[HSEsol] CsSb2 [C2/m]: theoretical bandgap energy = 0.69 eV
[GGA-PBE] cubic RbZnF3: ΔHf = -2.52 eV atom⁻¹
[optB86b-vdW] H5O2Cl [P2/m]: magnetic moment per atom = 0.00 μ_B/atom
[HSE06] N4 Sr2 Zn2 Zr1 [R-3m]: theoretical bandgap energy = 1.76 eV